Simulation summary

Crystal, Method, Remark, Result
Fm-3m NaCl(100) on P213 ZrOS(100), r2SCAN+rVV10 with HSE06 band edges, -, valence band offset of NaCl with respect to ZrOS -2.51 eV; conduction band offset of NaCl with respect to ZrOS 0.694 eV
orthorhombic SrCaSn(101) covered by tetragonal SrMoO4(101), r2SCAN+rVV10 with HSE06 band edges, -, valence band offset of SrMoO4 with respect to SrCaSn -4.83 eV; conduction band offset of SrMoO4 with respect to SrCaSn -0.264 eV
Mo0.75W0.25S2/InSe vdW heterojunction, r2SCAN+rVV10 with HSE06 band edges, this method failed a lab check: barrier for holes, valence band offset of InSe with respect to Mo0.75W0.25S2 -0.279 eV
tetragonal Cu2CdSiTe4(001)/orthorhombic MoO3(100) stack, r2SCAN+rVV10, -, work of interfacial separation 0.392 J/m²; minimum interfacial distance 1.89 Å; interface dipole Δ -2.05 eV